Simulation summary

formula  system  method  remark  result
β-Si3N4(0001) with 6.0 NH2 and 6.0 NH per nm²  etch step (*N)2SiF2 + H2S(g) → (*N)SiF2(SH) + *NH (H2S breaking the Si-N back bond; once the site has reacted with 1 HF; the site also has a dative bond to *NH2), 1.50 nm² cell  r²SCAN+rVV10  not checked against measurements; other bonds change too  reaction energy (from the separated reactants to the product, at the best site found) -0.63 eV
reaction RhCl(CO)₂* + B* → Rh(CO)₂* + BCl* on the Rh(111) surface  -  RPBE//rev-vdW-DF2  this method puts whole depositions too far uphill  reaction energy (each species adsorbed separately) -0.69 eV
amorphous SiO2 with 4.1 OH per nm²  reaction O-[C6H15Si]* + HfCp(NMe2)3 → O-Hf(C5H5)(NMe2)2* + [C6H15Si]NMe2 (HfCp(NMe2)3 = (cyclopentadienyl)tris(dimethylamido)hafnium) at a full inhibitor layer of butyl(dimethylamino)dimethylsilane (bound by SiMe2(nBu)(NMe2) + H* → SiC6H15* + C2H7N; 2.1 per nm²), less one molecule per cell,, 1.45 nm² cell  ωB97M-V//r²SCAN+rVV10  not checked against measurements; one patch of a glass that a learned potential made; the separated products may be too high; the slab has a lower form  reaction energy (from the separated reactants to the separated products) -0.48 eV
MoO(NH)Cl₂* + H* → MoO(NH)Cl* + HCl* on the Mo/N-terminated β-Mo₂N(001) surface  -  r²SCAN+rVV10//rev-vdW-DF2  this method puts whole depositions too far uphill  reaction energy (each species adsorbed separately) 2.47 eV
reaction Ti(CH3NCH2)(N(CH3)2)* → Ti(N(CH3)2)* + CH3NCH2* on Si-terminated TiSi(210) (axes b < c < a)  -  r²SCAN+rVV10//rev-vdW-DF2  this method puts whole depositions too far uphill  reaction energy (each species adsorbed separately) 1.05 eV
TaHI₄_ads → TaI₄_ads + H_ads on aluminum-terminated Al₃Ta(110)  -  RPBE//rev-vdW-DF2  this method puts whole depositions too far uphill  reaction energy (each species adsorbed separately) 0.14 eV
Mo(110) with a terrace I density of 3.6 per nm²  etch step *MoI + *I → MoI2(g) (the Mo is an adatom, and takes I from the terrace), 1.12 nm² slab cell  rev-vdW-DF2//r²SCAN+rVV10  not checked against measurements  reaction energy (to the adsorbed product in its lowest form found) -0.16 eV
AlN(0001), with NH2 on three in four of the top Al atoms and NH3 on the rest  reaction RuCpEt(CO)2 → Ru(C5H5)Et(CO)* + CO (RuCpEt(CO)2 = dicarbonyl(cyclopentadienyl)(ethyl)ruthenium), 1.00 nm² cell  HSE06-D3(BJ)//r²SCAN+rVV10  not checked against measurements; the polar slab has an unscreened field  reaction energy (from the separated reactants to the adsorbed products) 0.96 eV; reaction energy (from the separated reactants to the separated products) 1.16 eV; desorption energy of the gaseous product 0.20 eV
the reaction CH3C(CH2)CH2* → CH3C(CH)CH2* + H* on Al/Ir-terminated IrAl(110)  -  RPBE//rev-vdW-DF2  not checked against measurements  reaction energy (each species adsorbed separately) 0.05 eV
reaction W(cyclo[CCHCHCHCHCH])* → W* + cyclo[CCHCHCHCHCH]* on Si-terminated tetragonal WSi2(112)  -  rev-vdW-DF2  this method puts whole depositions too far uphill  reaction energy (each species adsorbed separately) 1.76 eV
2×1 reconstruction of the clean Si(001) surface  reaction 2 As (top layer) → As2(g) + a dimer vacancy (desorption of a group V dimer) at the two atoms of one dimer (bare As and bare As), in-plane supercell area 2.36 nm²  RPBE//r²SCAN+rVV10  not checked against measurements; its electronic state is in doubt  reaction energy (to the separated products) 4.25 eV
clean Cu(111)  reaction TaCl5 → TaCl4* + Cl*, in-plane cell area 0.88 nm²  r²SCAN+rVV10  not checked against measurements  reaction energy (from the separated reactants to the adsorbed products, with the surface annealed) -2.05 eV